DFT results

We ran LDA+U on FeNaSe3 in R-3 and found that its magnetic moment is 0.00 μB/atom.
We ran r2SCAN+rVV10 on CaFeOS in Cmc21 (fixed CaCoOS cell) and found that its magnetic moment is 0.00 μB/atom.
We ran GGA-PBEsol on Al2Co3Sr in P6/mmm and found that its magnetic moment is 0.34 μB/atom.
We ran mBJ on Co2GaLiO4 in I-42m (remark: not the ground state) and found that its magnetic moment is 0.75 μB/atom.
We ran PBEsol+SOC on FeCo4Mn in P6/mmm (+2.4% uniaxial strain along [0001]) (remark: doubtful) and found that its magnetic moment is 0.66 μB/atom.
We ran HSE06 on Fe3N2 in I4/mmm (uniaxial strain ∥ [100]: +1.5%) (remark: not the ground state) and found that its magnetic moment is 0.00 μB/atom.
When F6FeLi in R-3 is calculated with DD-PBE0, the magnetic moment is 0.38 μB/atom.
We ran r²SCAN on Fe2OsRuSi4Sr2 in C222 (remark: not the ground state) and found that its magnetic moment is 0.42 μB/atom.
We ran HSE06 on ordered YFe2Sn0.5Si1.5 in Amm2 and found that its magnetic moment is 1.13 μB/atom.
We ran GGA-PBEsol on FeO (iron(II) oxide) in Cmcm and found that its magnetic moment is 0.00 μB/atom.
We ran rVV10 on Se6TiVZr in R3 (fixed TiZrSnSe6 cell) and found that its magnetic moment is 0.13 μB/atom.
When Mn2CoZn in P4mm (at 5 GPa) is calculated with GGA-PBEsol (remark: doubtful), the magnetic moment is 0.36 μB/atom.
We ran r2SCAN+SOC on Ba2MnSe6Ti in P-3m1 ((0001) biaxial strain, ε = +0.75%) (remark: not the ground state) and found that its magnetic moment is 0.30 μB/atom.
We ran r2SCAN+rVV10 on Ni2CuIn in P4/mmm (on the lattice of Pd2CuIn) and found that its magnetic moment is 0.00 μB/atom.
We ran LDA on AgCu2Ru in F-43m and found that its magnetic moment is 0.27 μB/atom.
When CuSiSO2 in Pmc21 is calculated with PBEsol+D3(BJ), the magnetic moment is 0.08 μB/atom.